Simulation summary

γ-tin nitride, neutral N vacancy, calculated in a cell of 28 atoms by mBJ (remark: doubtful) -> total magnetic moment per cell 0.484 Bohr magnetons, maximum atom-resolved spin moment 0.080 Bohr magnetons
ordered Ge₀.₅Si₂.₅N₄ (I-4, no. 82), substitutional Al on the Si site (site 2 of 2), 1 in every 10 substituted by r2SCAN -> total magnetic moment per cell 1 Bohr magnetons, maximum atom-resolved spin moment 0.070 Bohr magnetons
AuLiS (Fddd, no. 70), substitutional Cd on the Li site, 1 in every 8 substituted by r2SCAN+D4 (remark: doubtful: the moment doesn't fit the electron count, so bands are partly filled on this k-mesh) -> total magnetic moment per cell 0.778 Bohr magnetons, maximum atom-resolved spin moment 0.130 Bohr magnetons
Ga₄TeSe₂S (P3m1, no. 156), neutral Ga-on-Se antisite (site 1 of 2), calculated in a cell of 32 atoms by rev-vdW-DF2 (remark: doubtful: the moment doesn't fit the electron count, so bands are partly filled on this k-mesh) -> total magnetic moment per cell 0.782 Bohr magnetons, maximum atom-resolved spin moment 0.144 Bohr magnetons
ordered In₀.₆Ga₀.₄As (Cm, no. 8), neutral As vacancy (next to 3 Ga and 1 In), calculated in a cell of 30 atoms by r2SCAN (remark: doubtful: the moment doesn't fit the electron count, so bands are partly filled on this k-mesh) -> total magnetic moment per cell 0.557 Bohr magnetons, maximum atom-resolved spin moment 0.051 Bohr magnetons
triclinic ruthenium tetraphosphide, neutral Ru-on-P antisite (site 1 of 6), calculated in a cell of 30 atoms by vdW-DF-cx -> total magnetic moment per cell 1 Bohr magnetons, maximum atom-resolved spin moment 0.502 Bohr magnetons
AlGa₅As₆ (P3m1, no. 156), neutral Al-on-As antisite (site 5 of 6), calculated in a cell of 36 atoms by PBEsol (remark: doubtful: the moment doesn't fit the electron count, so bands are partly filled on this k-mesh) -> total magnetic moment per cell 0.875 Bohr magnetons, maximum atom-resolved spin moment 0.073 Bohr magnetons
LiH (Fm-3m), Ni substituting for Li, 3.7% Ni by PBE -> total magnetic moment per cell 1 Bohr magnetons, maximum atom-resolved spin moment 0.708 Bohr magnetons
SnCaRb₂Cl₆ (R3, no. 146), substitutional Ba on the Rb site (site 1 of 2), 1 in every 6 substituted by LDA -> total magnetic moment per cell 1 Bohr magnetons, maximum atom-resolved spin moment 0.256 Bohr magnetons
ordered Mg₀.₅Zn₀.₅O (P-4m2, no. 115), substitutional Cu on the Zn site, 1 in every 8 substituted by revPBE -> total magnetic moment per cell 1 Bohr magnetons, maximum atom-resolved spin moment 0.566 Bohr magnetons
KFeSe2 (C2/c), neutral Fe vacancy, 32-atom cell by PBEsol -> total magnetic moment per cell 2 Bohr magnetons, maximum atom-resolved spin moment 2.692 Bohr magnetons
carobbiite (potassium fluoride), neutral F vacancy, calculated in a cell of 32 atoms by rVV10 -> total magnetic moment per cell 0.985 Bohr magnetons, maximum atom-resolved spin moment 0.018 Bohr magnetons
MgSiO3 (C2/m), N substituting for O (site 3 of 3), 1 in 18 by revPBE+D3(BJ) -> total magnetic moment per cell 1 Bohr magnetons, maximum atom-resolved spin moment 0.903 Bohr magnetons
cubic indium nitride, neutral N self-interstitial, calculated in a cell of 32 atoms by r2SCAN+D4 (remark: doubtful: the moment doesn't fit the electron count, so bands are partly filled on this k-mesh) -> total magnetic moment per cell 1.963 Bohr magnetons, maximum atom-resolved spin moment 0.558 Bohr magnetons
HgKAs (P6₃/mmc, no. 194), neutral As vacancy, calculated in a cell of 24 atoms by r2SCAN (remark: doubtful: the moment doesn't fit the electron count, so bands are partly filled on this k-mesh) -> total magnetic moment per cell 0.778 Bohr magnetons, maximum atom-resolved spin moment 0.049 Bohr magnetons
AlGa₅N₆ (P31m, no. 157), substitutional C on the N site (site 3 of 3), x_C = 5.56% by PBEsol (remark: doubtful: the moment doesn't fit the electron count, so bands are partly filled on this k-mesh) -> total magnetic moment per cell 0.793 Bohr magnetons, maximum atom-resolved spin moment 0.159 Bohr magnetons
KMgH3 (Pm-3m), neutral H vacancy, 40-atom cell by PBE (remark: doubtful) -> total magnetic moment per cell 1 Bohr magnetons
ordered Ge₁.₅Si₁.₅N₄ (R3, no. 146), neutral Si vacancy, calculated in a cell of 28 atoms by vdW-DF-cx -> total magnetic moment per cell 4 Bohr magnetons, maximum atom-resolved spin moment 0.613 Bohr magnetons
SnGeSi₂O₈ (Cmm2, no. 35), substitutional In on the Si site (site 1 of 2), 1 in every 4 substituted by PBEsol (remark: doubtful) -> total magnetic moment per cell 0.241 Bohr magnetons, maximum atom-resolved spin moment 0.033 Bohr magnetons
BN (boron nitride), substitutional Si on the B site in a sheet, 1 in every 16 substituted by RPBE -> total magnetic moment per cell 1 Bohr magnetons, maximum atom-resolved spin moment 0.706 Bohr magnetons
GeSn₂N₄ (Pm, no. 6), substitutional C on the N site (site 8 of 8), 1 in every 16 substituted by PBE -> total magnetic moment per cell 1 Bohr magnetons, maximum atom-resolved spin moment 0.385 Bohr magnetons
CdSnO₃ (cadmium metastannate) (R32, no. 155), neutral Sn vacancy, calculated in a cell of 30 atoms by PBEsol -> total magnetic moment per cell 4 Bohr magnetons, maximum atom-resolved spin moment 0.323 Bohr magnetons
SnC (P63mc), Fe substituting for Sn (site 2 of 2), 1 in 16 by PBEsol (remark: doubtful: the moment doesn't fit the electron count, so bands are partly filled on this k-mesh) -> total magnetic moment per cell 2.114 Bohr magnetons, maximum atom-resolved spin moment 1.709 Bohr magnetons
rhombohedral bismuth ferrite, substitutional Ti on the Fe site, 1 in every 6 substituted by PBE (remark: doubtful: the moment doesn't fit the electron count, so bands are partly filled on this k-mesh) -> total magnetic moment per cell 4.309 Bohr magnetons, maximum atom-resolved spin moment 3.695 Bohr magnetons